Q: What does rev-vdW-DF2 with spin-orbit coupling give for a 3-layer stack of InSe in AbbA BccB CaaC stacking (sites lettered from the bottom, anions in capitals, doped by two symmetric gates, carriers at 300 K, atoms held fixed) (remark: not checked against measurements)?
A: The share of the carriers on layer 1 from the bottom with 0.3×10¹³ holes per cm² is 0.27, the share of the carriers on layer 2 from the bottom with 0.3×10¹³ holes per cm² is 0.47, the share of the carriers on layer 3 from the bottom with 0.3×10¹³ holes per cm² is 0.27, the share of the carriers on layer 1 from the bottom with 0.3×10¹³ electrons per cm² is 0.30, the share of the carriers on layer 2 from the bottom with 0.3×10¹³ electrons per cm² is 0.36 and the share of the carriers on layer 3 from the bottom with 0.3×10¹³ electrons per cm² is 0.34.

Q: What does r²SCAN+rVV10 give for 3-layer WS2 with AbA BcB CaC stacking (notation starts at the bottom, capitals mark anions, charge added by symmetric dual gating, carriers thermalized at 300 K, structure kept fixed) (remark: not checked against measurements)?
A: The share of the carriers on layer 1 from the bottom with 0.3×10¹³ holes per cm² is 0.16, the share of the carriers on layer 2 from the bottom with 0.3×10¹³ holes per cm² is 0.56, the share of the carriers on layer 3 from the bottom with 0.3×10¹³ holes per cm² is 0.28, the share of the carriers on layer 1 from the bottom with 0.3×10¹³ electrons per cm² is 0.55, the share of the carriers on layer 2 from the bottom with 0.3×10¹³ electrons per cm² is 0.33 and the share of the carriers on layer 3 from the bottom with 0.3×10¹³ electrons per cm² is 0.12.

Task: estimate the LDA result for 3-layer MoS2 with AbA BcB CaC stacking (notation starts at the bottom, capitals mark anions, charge added by symmetric dual gating, carriers thermalized at 300 K, structure kept fixed) (remark: not checked against measurements).
Answer: share of the carriers on layer 1 from the bottom with 0.3×10¹³ holes per cm² 0.14, share of the carriers on layer 2 from the bottom with 0.3×10¹³ holes per cm² 0.57, share of the carriers on layer 3 from the bottom with 0.3×10¹³ holes per cm² 0.29, share of the carriers on layer 1 from the bottom with 0.3×10¹³ electrons per cm² 0.43, share of the carriers on layer 2 from the bottom with 0.3×10¹³ electrons per cm² 0.43 and share of the carriers on layer 3 from the bottom with 0.3×10¹³ electrons per cm² 0.15

Q: What does LDA give for a 3-layer stack of BN in Ab Bc Ab stacking (notation starts at the bottom, capitals mark anions, charge added by symmetric dual gating, carriers thermalized at 300 K, structure kept fixed) (remark: not checked against measurements)?
A: The share of the carriers on layer 1 from the bottom with 0.3×10¹³ holes per cm² is 0.46, the share of the carriers on layer 2 from the bottom with 0.3×10¹³ holes per cm² is 0.08 and the share of the carriers on layer 3 from the bottom with 0.3×10¹³ holes per cm² is 0.46.